Calculated properties

formula  symmetry  case  theory  avg. NN distance rNN [Å]  separation of the film's two opposite outermost atomic planes [Å]  min. internuclear distance [Å]
HgZnTe2  I-42d  (110) surface, 6.7 Å film  hybrid DFT (HSE06)  2.653  5.020  2.598